Simulation summary

K4AgAuBiSb (Cm)
functional: GGA-PBE
energy of mixing from K4AgAuSb2 and K4AgAuBi2 in the C2/m structure: 0.863 meV/atom

monoclinic K8Ag2Au2Bi3Sb (Cm, monoclinic)
functional: revPBE
remark: doubtful: it includes the strain energy of another functional's geometry
energy of mixing from K4AgAuSb2 and K4AgAuBi2 in the C2/m structure: 0.680 meV/atom